Mn-Fe-Al compound MnFe2Al (I4/mmm)
functional: PBEsol
largest spin moment on one atom: 2.155 μB